DFT results

With r²SCAN+rVV10, we obtain for Ti-doped tetragonal Hf₀.₂₅Zr₀.₇₅O₂ (P42/nmc) with 6.25% of the cation sites substituted (stress-free, one quasi-random Zr23Hf7Ti2O64 cell) a Ti effective coordination number of 4.2, a mean Ti bond length of 1.889 angstrom, a Zr effective coordination number of 6.5, a mean Zr bond length of 2.145 angstrom, a Hf effective coordination number of 6.5 and a mean Hf bond length of 2.135 angstrom.